LiVO2(TeO3) (P212121) by DFT (r2SCAN) → rms displacement at 298 K (Te, a) 0.084 Å, rms displacement at 298 K (Te, b) 0.079 Å, rms displacement at 298 K (Te, c) 0.079 Å, rms displacement at 298 K (O, a) 0.112 Å, rms displacement at 298 K (O, b) 0.115 Å, rms displacement at 298 K (O, c) 0.104 Å
Bi2InO4F (C2/m) by DFT (r2SCAN) → hole polaron mass 3.8 m_e
Sc2W3O12 (Pbcn) by DFT (r2SCAN) → electron polaron mass 4.8 m_e
Sr6PtAs2N (P21/c) by r2SCAN+rVV10 → net magnetic moment 0.00 μB/atom
ThIr2 (Fd-3m), Ir-193 Mossbauer data by DFT (r2SCAN) → quadrupole splitting (Ir) -3.36 mm/s, field gradient Vzz (Ir) -21.8 ×10²¹ V/m², field gradient's asymmetry (Ir) 0.00
Fe3Co5 (R-3m) by r2SCAN with spin–orbit coupling → magnetic anisotropy constant -0.59 MJ/m³, magnetic anisotropy energy -0.041 meV per magnetic atom
ordered Sr0.25Ca0.75HfO3 (Pm), point defect Al_{Hf}, Wyckoff 2c, x = 0.99, y = 0.25, z = 0.46, in the chemical potential limit that most favors the defect by r2SCAN with HSE06 band edges → formation energy with Fermi level at valence band top (charge 0) 1.87 eV, formation energy with Fermi level at valence band top (charge -1) 3.08 eV
cubic SrTiO3 (Pm-3m), point defect Cr_{Sr}, under the most favorable growth conditions for the defect by r2SCAN with HSE06 band edges (remark: The perfect crystal gains by a distortion that a defect or a carrier set off in another calculation, so it is probably unstable at 0 K, and these numbers are for the undistorted form) → formation energy with Fermi level in mid gap 0.06 eV
KBa2IrO4 (I4/mmm), Ir-193 Mossbauer data by DFT (r2SCAN) → quadrupole splitting (Ir) 4.45 mm/s, field gradient Vzz (Ir) 26.7 ×10²¹ V/m², field gradient's asymmetry (Ir) 0.72
Fe2Co3Pt (P-1) by DFT (r2SCAN) → field gradient Vzz (Pt) 2.06 ×10²¹ V/m², field gradient's asymmetry (Pt) 0.75
MgCoMn3O8 (Cm) by r2SCAN+U → volume 10.8 Å³/atom
Ti2FeAs (P21/m) by r2SCAN with spin–orbit coupling → orbital moments (spins along [2 0 −3], Fe) 0.047 μB, orbital moments (spins along b, Fe) 0.040 μB
Pnnm CaBr2(110) on R-3m B(10-11) by r2SCAN+rVV10 → work of separation 0.45 J/m², interface dipole -0.20 eV
Ba2CoZn4 (I4/mmm) by r2SCAN with spin–orbit coupling → magnetic anisotropy constant 0.0025 MJ/m³, magnetic anisotropy energy 0.0030 meV per magnetic atom
LuP3O9 (Cc), at 300 K by DFT (r2SCAN) → four phonon percent of heat carrying phonons scattering 15, tunnelling percent of conductivity 26
MgHfIrIn (P4mm) by DFT (r2SCAN) → volume 18.9 Å³/atom
Tl2TcCl6 (Fm-3m) by r2SCAN with spin–orbit coupling → magnetic anisotropy constant 0.015 MJ/m³, magnetic anisotropy energy 0.021 meV per magnetic atom
Eu5Re2O12 (C2/m) by DFT (r2SCAN) → states at the Fermi level per eV per atom of its element (Eu 5d) 0.038, states at the Fermi level per eV per atom of its element (Eu 4f) 2.36, states at the Fermi level per eV per atom of its element (Re 5d) 0.18, states at the Fermi level per eV per atom of its element (O 2p) 0.063
ZrTiAgAu (P4mm), 197Au Mössbauer spectrum by DFT (r2SCAN) → quadrupole splitting (Au) -1.82 mm/s, field gradient Vzz (Au) -17.1 ×10²¹ V/m², field gradient's asymmetry (Au) 0.00
Nb6Cr5Al (Immm) by DFT (r2SCAN) → bulk over shear modulus 3.08
Bi2MgO4 (C2/m), point defect Ni_{Mg}, under the most favorable growth conditions for the defect by r2SCAN with HSE06 band edges → formation energy with Fermi level at valence band top (charge 0) 0.16 eV
Nb2Mn3Ir (P63/mmc) by r2SCAN with spin–orbit coupling → orbital moments (spins along [1 0.78 0], Nb) -0.003 μB, orbital moments (spins along [1 0.78 0], Mn) 0.025 μB, orbital moments (spins along [1 0.78 0], Ir) 0.028 μB, orbital moments (spins along [−0.47 1 0], Nb) -0.007 μB, orbital moments (spins along [−0.47 1 0], Mn) 0.036 μB, orbital moments (spins along [−0.47 1 0], Ir) 0.010 μB
LaPdSbO6 (P312), W on Sb's site, in equilibrium with the phases into which the crystal would decompose by r2SCAN with HSE06 band edges → formation energy with Fermi level in mid gap 0.66 eV
K4Ru2OCl10 (I4/mmm), 300 K by r2SCAN+rVV10 → frequency below which heat is carried (90%) 166 cm-1
GdPdBi (F-43m) by r2SCAN with spin–orbit coupling → magnetic anisotropy constant -0.71 MJ/m³, magnetic anisotropy energy -0.33 meV per magnetic atom
Bi6HfO8(PO4)2 (C2), point defect Nb_{Hf}, under the most favorable growth conditions for the defect by r2SCAN with HSE06 band edges (remark: further charges may be stable) → formation energy with Fermi level in mid gap -0.47 eV
CoNi8Ir2 (C2/m), Ir-193 Mossbauer data by DFT (r2SCAN) → quadrupole splitting (Ir) -0.45 mm/s, field gradient Vzz (Ir) -2.60 ×10²¹ V/m², field gradient's asymmetry (Ir) 0.92
Mn3CrSe6 (R-3) by r2SCAN with spin–orbit coupling → orbital moments (spins along c, Cr) -0.010 μB, orbital moments (spins along c, Se) 0.016 μB, orbital moments (spins along a, Cr) -0.001 μB, orbital moments (spins along a, Se) 0.017 μB
YZr2Co9 (R3m) by r2SCAN with spin–orbit coupling → orbital moments (spins along c, Y) -0.018 μB, orbital moments (spins along a, Y) -0.015 μB
LaRh2P2 (P4/nmm) by DFT (r2SCAN) → lowest plasmon 16.56 eV
ScPtZn4 (P6/mmm) by DFT (r2SCAN) → field gradient Vzz (Pt) -4.10 ×10²¹ V/m², field gradient's asymmetry (Pt) 0.00
Ba2TeSe5 (Cm) by r2SCAN with spin–orbit coupling (remark: The undoped crystal's own electrons and holes change the coefficient by 10 μV/K or more up to 10¹⁸ per cm³ at 600 K and up to 10¹⁹ at 900 K, and the second set's often at heavier doping and lower temperature too. Those values, of which some even have their sign reversed, hang on the gap, and on giving electrons and holes the same relaxation time. r2SCAN usually makes a gap too narrow. HSE06 gives these bands a gap of 0.99 eV) → undoped Seebeck coefficient (third, 300 K) -274 μV/K